| Formula | Space group | System | Method | Remark | Result |
|---|---|---|---|---|---|
| Mg2PtAl | P6_3/mmc | - | HSE12 | - | theoretical band-gap energy 0.00 eV |
| MgPb2Sn2Se5 | Imm2 | - | BLYP | doubtful: the gap is so narrow that the bands may be inverted | average electron effective mass 0.19 m_e |
| TaW4 | I4/m | neutral W vacancy, 25-atom cell, Ta-rich | WC | doubtful: it includes the strain energy of another functional's geometry | formation energy 4.33 eV |
| BaSi4O9 | P-6c2 | In substituting for Si (6-fold site), 1 in 8 | HSE06 | doubtful: it includes the strain energy of another functional's geometry | substitution energy 6.61 eV |
| YPt2Ge | Pnma | (110) surface, 7.6 Å film | HSE06 | - | vacuum work function 4.25 eV |
| Ru2Co2Cu4Al7Cd | I4mm | far pair | MACE-MPA-0 (machine-learned potential) | - | defect–defect interaction energy (negative if attractive) -0.724 eV |
| Zr2Pd2Ag2InAl | P-4m2 | neutral In vacancy, 32-atom cell | HSE12s | - | D(E) averaged from about 0.4 eV below to about 0.4 eV above E_F 0.400 states/eV per atom |
| AuNiBi | F-43m | neutral Au-on-Bi antisite defect, 24-atom cell, from the pure elements | HSE06 | doubtful: it includes the strain energy of another functional's geometry | formation energy 1.17 eV |
| Pb2TaRuO6 (11-20) surface | R-3 | 11.3 Å film | r2SCAN+rVV10 | - | magnetization M 0.10 Bohr magnetons per atom |
| K2MoO3S | C2/m | neutral Mo interstitial, 28-atom cell | PBEsol | - | total spin moment per cell 2 Bohr magnetons |
| LaRhNiGa2 (100) surface | P4/nmm | 4.3 Å film | r2SCAN | - | vacuum work function 2.63 eV |
| TaWN | P31m | - | r2SCAN | - | unit-cell parameter a 5.202 Å; c 4.910 Å |
| Pt3Ag | P-6m2 | Cu replacing Ag, 1 in 9 | PBEsol | - | D(E) averaged from about 0.4 eV below to about 0.4 eV above E_F 1.126 states/eV per atom |
| ZrSnS2Se2 | Cm | nanosheet, 1 layer | LDA | - | D(E) averaged from about 0.2 eV below to about 0.2 eV above E_F 0.162 states/eV per atom |
| BaSb2Al2O7 | R32 | - | MS2 | doubtful: it includes the strain energy of another functional's geometry | ΔE_f -2.52 eV per atom |
| RuRh3 | P63/mmc | (0001) surface, 8.6 Å film | LDA | doubtful: it includes the strain energy of another functional's geometry | γ_surf 2.69 J m⁻² |
| Ca2Ir3PtSi4 | C222 | Al substituting for Si (site 2 of 3), 1 in 12 | r2SCAN | - | D(E) averaged from about 0.4 eV below to about 0.4 eV above E_F 0.438 states/eV per atom |
| TiV3In2C2 | P3m1 | Zr substituting for Ti, 1 in 4 | HSE06 | doubtful: it includes the strain energy of another functional's geometry | substitution energy 0.48 eV |
| Co2Ni (110) surface | I4/mmm | 8.6 Å film | optPBE-vdW | doubtful: it includes the strain energy of another functional's geometry | γ_surf 2.50 J m⁻² |
| MnTeMoO6 | - | nanosheet | HSE03 | - | theoretical width of the largest electronic gap close to E_F 2.419 eV; theoretical ε(lowest unoccupied) − ε(highest occupied) 2.419 eV; maximum site-projected spin moment 4.367 Bohr magnetons |
| HfZrIr4Zn2 | P4/mmm | - | HSE03 | doubtful | D(E) averaged from about 0.4 eV below to about 0.4 eV above E_F 0.102 states/eV per atom |
| Ag2SnSe3 | Fdd2 | - | MACE-MPA-0 (machine-learned potential) | - | bulk modulus 38 GPa |
| Ba4Zn2AsP3 | P1 | - | PBEsol | - | density 4.793 g cm⁻³; mean nearest-neighbor separation 2.731 Å; unit-cell parameter a 8.562 Å; lattice parameter b 8.889 Å; c 9.065 Å; mean Zn–neighbor distance (4 nearest neighbors) 2.690 Å |
| Mg4La2RhAg | Amm2 | Y replacing La (13-fold site), 1 in 8 | r2SCAN | - | unit-cell parameter a 8.241 Å; lattice parameter b 4.477 Å; c 10.40 Å; mean dopant-site bond length (CN = 13) 3.398 Å; relative change in volume per atom -1.193 % |